First-principles data

When NiO3Sn in R-3 is calculated with r²SCAN+U, the ΔHf is -1.6 eV/atom.